DFT results

PBE against the same mixture gives Ni1 Si2 Ta2 [Immm] (compare: mixture) an energy in PBE above the mixture of its competing phases of -21 meV per atom. PBE against the same mixture gives Lu1 Nb1 O6 Pb2 [R3] (compare: mixture) an energy in PBE above the mixture of its competing phases of 24 meV per atom. PBE against the same mixture gives Cd2 Si2 Sr1 [I4/mmm] (compare: mixture) an energy in PBE above the mixture of its competing phases of 33 meV per atom. PBE against the same mixture predicts that Cl1 N1 Ta1 [Pmmn] (compare: mixture) has an energy in PBE above the mixture of its competing phases of 49 meV per atom. PBE against the same mixture gives Ge1 Re1 Ta1 [Ima2] (compare: mixture) an energy in PBE above the mixture of its competing phases of 106 meV per atom. PBE against the same mixture gives KNi2S3 [R-3m] (compare: mixture) an energy in PBE above the mixture of its competing phases of -9 meV per atom. PBE against the same mixture predicts that LuZrNS2 [P21/c] (compare: mixture) has an energy in PBE above the mixture of its competing phases of 86 meV per atom. PBE against the same mixture gives ThPtGe [P63mc] (compare: mixture) an energy in PBE above the mixture of its competing phases of -78 meV per atom. PBE against the same mixture predicts that Ta3C2N [P63/mmc] (compare: mixture) has an energy in PBE above the mixture of its competing phases of 17 meV per atom. PBE against the same mixture gives Cu2 Mg2 Si1 Zn1 [Cmcm] (compare: mixture) an energy in PBE above the mixture of its competing phases of 16 meV per atom. PBE against the same mixture gives Ce1 Cs2 O8 P2 [P-3m1] (compare: mixture) an energy in PBE above the mixture of its competing phases of -36 meV per atom. PBE against the same mixture gives Ge1 In2 Na2 S6 [I-42d] (compare: mixture) an energy in PBE above the mixture of its competing phases of -9 meV per atom. PBE against the same mixture predicts that BiGaO3 [Cm] (compare: mixture) has an energy in PBE above the mixture of its competing phases of 26 meV per atom. PBE against the same mixture gives Cs1 In1 Te3 [P21/c] (compare: mixture) an energy in PBE above the mixture of its competing phases of 4 meV per atom. PBE against the same mixture predicts that Hf1 O6 Pb2 Ti1 [R3m] (compare: mixture) has an energy in PBE above the mixture of its competing phases of 25 meV per atom. PBE against the same mixture predicts that spinel ZnSc2Se4 (compare: mixture) has an energy in PBE above the mixture of its competing phases of 20 meV per atom. PBE against the same mixture gives Ba2 Ni1 O6 Ta1 [R-3m] (compare: mixture) an energy in PBE above the mixture of its competing phases of 26 meV per atom. PBE against the same mixture predicts that Co5 Cu2 Li2 O10 [P-3m1] (compare: mixture) has an energy in PBE above the mixture of its competing phases of 23 meV per atom. PBE against the same mixture gives O6 Sr1 Ti2 U1 [Pmn21] (compare: mixture) an energy in PBE above the mixture of its competing phases of 81 meV per atom. PBE against the same mixture gives In2 Sn7 [R-3m] (compare: mixture) an energy in PBE above the mixture of its competing phases of 38 meV per atom. PBE against the same mixture predicts that Al5 Cs2 F19 Rb2 [P4/mmm] (compare: mixture) has an energy in PBE above the mixture of its competing phases of 41 meV per atom. PBE against the same mixture predicts that Bi1 Cu1 Sr1 [P63/mmc] (compare: mixture) has an energy in PBE above the mixture of its competing phases of 18 meV per atom. PBE against the same mixture gives Cl3 Cr1 K4 Se2 [R-3m] (compare: mixture) an energy in PBE above the mixture of its competing phases of 51 meV per atom. PBE against the same mixture gives NaBa2CuO4 [I4/mmm] (compare: mixture) an energy in PBE above the mixture of its competing phases of -28 meV per atom. PBE against the same mixture gives Al1 N2 Sc1 [R-3m] (compare: mixture) an energy in PBE above the mixture of its competing phases of 172 meV per atom. PBE against the same mixture predicts that F1 Lu1 O2 Pb1 [Pnma] (compare: mixture) has an energy in PBE above the mixture of its competing phases of 38 meV per atom. PBE against the same mixture predicts that YZr3Si4 [Pmma] (compare: mixture) has an energy in PBE above the mixture of its competing phases of 32 meV per atom. PBE against the same mixture predicts that La2Rh3Ge5 [Ibam] (compare: mixture) has an energy in PBE above the mixture of its competing phases of -7 meV per atom. PBE against the same mixture predicts that Ca1 H4 Rb2 [I4/mmm] (compare: mixture) has an energy in PBE above the mixture of its competing phases of 9 meV per atom. PBE against the same mixture gives MgTi2Rh5Pd4 [Pmm2] (compare: mixture) an energy in PBE above the mixture of its competing phases of 27 meV per atom. PBE against the same mixture predicts that Mg5Ir2Pt [I41/amd] (compare: mixture) has an energy in PBE above the mixture of its competing phases of 38 meV per atom. PBE against the same mixture gives Mo1 Te4 W1 [Pmma] (compare: mixture) an energy in PBE above the mixture of its competing phases of 13 meV per atom.